Calculated properties

H1 P1 Ra1 Zn1 [No. 156] by r2SCAN => hole mass (in the ab plane) 0.60 m_e, hole mass (along c) 4.1 m_e